We ran DFT-LDA on In5P2Sb3 [R3m] (biaxially strained by -2.25% in the (11-20) plane, cell otherwise fixed) and found that its calculated VBM–CBM gap is 0.00 eV.

Measurements on unstrained ZnSe (wurtzite, P63mc) find a band gap of 2.83 eV (300 K, direct). We ran HSE06@PBE on wurtzite ZnSe [P63mc] (-1% biaxial strain in the (0001) plane) and found that its calculated VBM–CBM gap is 2.19 eV.

When Ga2PbO4 [Cc] ((001) biaxial strain, ε = +1.5%) is calculated with PBE0@PBE, the calculated VBM–CBM gap is 5.42 eV.

We ran DFT (PBE) on WGeSi [I4mm] (shear strain of +2.25% between the [100] and [001] directions) and found that its calculated VBM–CBM gap is 0.00 eV.

We ran DFT (PBE) on SbPbPO6 [P312] (using the SbPbAsO6 cell parameters) and found that its calculated VBM–CBM gap is 1.95 eV.

When InSc3N4 [Cmmm] is calculated with GW (G0W0@PBEsol), the calculated VBM–CBM gap is 1.77 eV.

Measurements on HfO2 (phase not stated) find a band gap of 5.8 eV (approximate value). We ran HSE06@PBE on rutile HfO2 [P42/mnm] and found that its calculated VBM–CBM gap is 5.82 eV.

Measurements on GaAs (zincblende, F-43m) at ambient pressure find a band gap of 1.43 eV. We ran HSE06 hybrid DFT on zincblende gallium(III) arsenide [F-43m] (at 3 GPa) and found that its calculated VBM–CBM gap is 1.62 eV.

We ran HSE06@PBE on AlInO3 [R-3c] and found that its calculated VBM–CBM gap is 3.47 eV.

When Ta2NbMoC2 [P3m1] is calculated with DFT-LDA, the calculated VBM–CBM gap is 0.00 eV.

As measured, PtSe2 (1T, P-3m1) has a band gap of 0.62 eV (film, bilayer, scanning tunneling spectroscopy). We ran PBE+D3(BJ) on 1T-platinum diselenide [P-3m1] ((0001) biaxial strain, ε = +2%) and found that its calculated VBM–CBM gap is 0.00 eV.

When B2NP [Cm] (+0.75% biaxial strain in the (001) plane) is calculated with HSE06@PBE, the calculated VBM–CBM gap is 1.75 eV.

When Mo3WTe8 [Pmm2] ((010) biaxial strain, ε = +1.6%) is calculated with rev-vdW-DF2, the calculated VBM–CBM gap is 0.67 eV.

Measurements on SiO2 (quartz, P3121) at ambient pressure find a band gap of 9.0 eV (approximate). When low quartz (silicon dioxide) (at 5 GPa) is calculated with GW (G0W0@PBE), the calculated VBM–CBM gap is 9.02 eV.

We ran LAK on barium monoferrite [P6322] and found that its calculated VBM–CBM gap is 3.16 eV.

When Bi2EuO4Cl [P4/mmm] (using the EuBi2O4Br cell parameters) is calculated with DFT (PBE), the calculated VBM–CBM gap is 0.00 eV.